First-principles data

When gaseous AlMe(hfac) (name: (hexafluoroacetylacetonato)(methyl)aluminium) is calculated with G0W0@ωB97X-D3(BJ)//ωB97X-D3(BJ) (remark: not checked against measurements), the binding energy of occupied level 25 counted down from the HOMO, degenerate levels counted once is 21.0 eV, the binding energy of occupied level 26 counted down from the HOMO, degenerate levels counted once is 21.9 eV, the binding energy of occupied level 27 counted down from the HOMO, degenerate levels counted once is 23.3 eV, the binding energy of occupied level 28 counted down from the HOMO, degenerate levels counted once is 23.6 eV, the binding energy of occupied level 29 counted down from the HOMO, degenerate levels counted once is 24.6 eV and the binding energy of occupied level 30 counted down from the HOMO, degenerate levels counted once is 25.7 eV.
We ran G0W0@ωB97X-D3(BJ)//ωB97X-D3(BJ) on gaseous CoCl2Br (name: bromodichlorocobalt) (remark: not checked against measurements) and found that its binding energy of occupied level 25 counted down from the HOMO, degenerate levels counted once is 25.6 eV.
When gaseous Mo(NtBu)2(NMe2)2 (name: bis(tert-butylimido)bis(dimethylamido)molybdenum) is calculated with G0W0@ωB97X-D3(BJ)//ωB97X-D3(BJ) (remark: not checked against measurements), the binding energy of occupied level 25 counted down from the HOMO, degenerate levels counted once is 26.8 eV.